Calculated properties

crystal, symmetry, system, theory, calculated band gap [eV]
hexagonal zirconium(II) oxide, -, at p = 20 GPa, mBEEF, 0.00
Ge2N2O, Cmc21, -1.5% [100] uniaxial strain, HSE, 4.62